According to LDA, AlNiO2 (R-3m, #166) has a shear modulus of 110 GPa and a modulus of elasticity in tension of 281 GPa.
At the HSE level, InTlCl2 (P2_13, #198) shows a computed energy band gap of 2.82 eV.